Computed values

Within HSE06 + one-dimensional multiphonon theory, Bi replacing In in c-In₂O₃ (on the In site with 6 O neighbours at a mean 2.19 Å, net spin 0 μB at charge +2 and 1 μB at charge +1, in a metastable form at charge +2) (remark: the host also self-traps holes; other routes probably dominate; the repulsion is overstated; such values missed their lab check badly, and real capture can be far faster) is found to have a σp (direct multiphonon, 300 K, q = +1) of 1.8e-24 cm², a σp (direct multiphonon, 450 K, q = +1) of 2.2e-23 cm², a hole capture coefficient Cp at 300 K by direct multiphonon capture, initial charge state +1 of 9.5e-18 cm³/s and an activation energy of the hole capture cross section near 300 K for charge state +1 of 0.16 eV.
Li replacing Hf in monoclinic HfO₂ (No. 14) (net spin 2 μB at charge +1 and 1 μB at charge 0) was studied in DD-r2SCAN + one-dimensional multiphonon theory with HSE06 coupling (remark: the same atoms are lower as another defect; the host also self-traps holes; from an extrapolated curve; near or past the s-wave limit, so it only shows fast capture; such values missed their lab check badly, and real capture can be far faster), where its σp (direct multiphonon, 300 K, q = 0) equals 1.8e-14 cm².
Within DD-r2SCAN + one-dimensional multiphonon theory with HSE06 coupling, Ni replacing Si in 3C-SiC (net spin 0 μB at charge +2 and 1 μB at charge +1) (remark: such values missed their lab check badly, and real capture can be far faster) is found to have a σp (direct multiphonon, 300 K, q = +1) of 2.7e-17 cm².
N on O's site in β-Ga2O3 (C2/m) (on the O site with 3 Ga neighbours at a mean 1.87 Å, net spin 1 μB at charge +2 and 0 μB at charge +1, in a metastable form at charge +2) was studied in HSE06 + one-dimensional multiphonon theory (remark: one charge would lose its carrier to a band; the host also self-traps holes; from an extrapolated curve; the repulsion is overstated; such values missed their lab check badly, and real capture can be far faster), where its σp (direct multiphonon, 300 K, q = +1) equals 1.2e-24 cm², its σp (direct multiphonon, 450 K, q = +1) equals 2.3e-22 cm² and its hole capture coefficient Cp at 300 K by direct multiphonon capture, initial charge state +1 equals 7.2e-18 cm³/s.
Ir replacing Ga in Ga1 In1 O4 Zn1 (No. 10) (with its cations ordered, net spin 1 μB at charge +3 and 0 μB at charge +2) was studied in DD-r2SCAN + one-dimensional multiphonon theory with HSE06 coupling (remark: the repulsion is overstated; depends on where the coupling is taken; such values missed their lab check badly, and real capture can be far faster), where its σp (direct multiphonon, 300 K, q = +2) equals 4.1e-22 cm².
Interstitial Ir in α-Al2O3 (R-3c) (net spin 0 μB at charge +3 and 1 μB at charge +2, in a metastable form at charge +2) was studied in DD-r2SCAN + one-dimensional multiphonon theory with HSE06 coupling (remark: the same atoms are lower as another defect; from an extrapolated curve; other routes probably dominate; such values missed their lab check badly, and real capture can be far faster), where its direct multiphonon electron capture cross-section at 300 K, charge state +3 equals 5.6e-20 cm².
Sn replacing Ga neighboring the Ga vacancy in Ga1 N1 (net spin 2 μB at charge 0 and 1 μB at charge -1) was studied in r2SCAN + one-dimensional multiphonon theory with HSE06 coupling (remark: from an extrapolated curve; other routes probably dominate; such values missed their lab check badly, and real capture can be far faster), where its σp (direct multiphonon, 300 K, q = -1) equals 2.2e-16 cm².
Ge replacing Si neighboring the N vacancy in β-Si₃N₄ (No. 176) (on the N site with 3 Si neighbours at a mean 1.74 Å, net spin 1 μB at charge -2 and 0 μB at charge -3, in a metastable form at charge -3) was studied in DD-r2SCAN + one-dimensional multiphonon theory with HSE06 coupling (remark: other routes probably dominate; the repulsion is overstated; such values missed their lab check badly, and real capture can be far faster), where its direct multiphonon electron capture cross-section at 300 K, charge state -2 equals 2.8e-23 cm².
Within HSE06 + one-dimensional multiphonon theory, Ge on Zr's site in monoclinic ZrO2 (P21/c) (net spin 1 μB at charge -1 and 0 μB at charge -2) (remark: one charge is never the lowest (negative U); the host also self-traps holes; other routes probably dominate; such values missed their lab check badly, and real capture can be far faster) is found to have a σp (direct multiphonon, 300 K, q = -2) of 1.6e-24 cm², a σp (direct multiphonon, 450 K, q = -2) of 2.6e-23 cm² and a hole capture coefficient Cp at 300 K by direct multiphonon capture, initial charge state -2 of 1e-17 cm³/s.
Substitutional Ti in Ge (net spin 1 μB at charge -1 and 2 μB at charge -2, in a metastable form at charge -1) was studied in DD-r2SCAN + one-dimensional multiphonon theory with HSE06 coupling (remark: it has rearranged away from the named sites; a lower state was found; one charge would lose its carrier to a band; this level is far from its measurements; from an extrapolated curve; such values missed their lab check badly, and real capture can be far faster), where its direct multiphonon electron capture cross-section at 300 K, charge state -1 equals 2e-18 cm².
Within HSE06 + one-dimensional multiphonon theory, the Al–vacancy pair in Si (net spin 2 μB at charge -1 and 1 μB at charge -2) (remark: the spin is unsure; it has rearranged away from the named sites; from an extrapolated curve; such values missed their lab check badly, and real capture can be far faster) is found to have a direct multiphonon electron capture cross-section at 300 K, charge state -1 of 2.2e-17 cm², a direct multiphonon electron capture cross-section at 150 K, charge state -1 of 5.5e-18 cm², a direct multiphonon electron capture cross-section at 450 K, charge state -1 of 3.6e-17 cm², an electron trapping coefficient at 300 K via direct multiphonon emission, trap charge state -1 prior to capture of 4.5e-10 cm³/s and an Ea of the electron capture cross section around 300 K, defect initially in charge state -1 of 0.04 eV.
Within HSE06 + one-dimensional multiphonon theory, Ru on Al's site in wurtzite AlN (P63mc) (net spin 1 μB at charge +2 and 0 μB at charge +1) (remark: from an extrapolated curve; other routes probably dominate; such values missed their lab check badly, and real capture can be far faster) is found to have a σp (direct multiphonon, 300 K, q = +1) of 3.2e-22 cm², a σp (direct multiphonon, 150 K, q = +1) of 4e-23 cm², a σp (direct multiphonon, 450 K, q = +1) of 8.6e-22 cm², a hole capture coefficient Cp at 300 K by direct multiphonon capture, initial charge state +1 of 3e-15 cm³/s and an activation energy of the hole capture cross section near 300 K for charge state +1 of 0.07 eV.